Computed values

Nb3MoSi2Ge2 in Pmm2 was studied in PBEsol, where its ρ equals 7.539 g/cm^3, its average nearest-neighbor distance ⟨d_NN⟩ equals 2.621 Å, its lattice parameter a equals 3.090 Å, its b equals 7.976 Å, its lattice constant c equals 5.148 Å and its average distance from the Nb site to its 12 nearest neighbors equals 2.851 Å.
Within r2SCAN, PbHg2S3 in Cc is found to have a ρ of 7.091 g/cm^3, an average nearest-neighbor distance ⟨d_NN⟩ of 2.591 Å, a lattice parameter a of 6.878 Å, a b of 14.55 Å, a lattice constant c of 6.855 Å and a lattice angle β of the conventional cell of 105.9 °.